Calculated properties

Within r2SCAN, RbAgS3 [No. 15] is found to have a net magnetization of 0.00 Bohr magnetons per atom.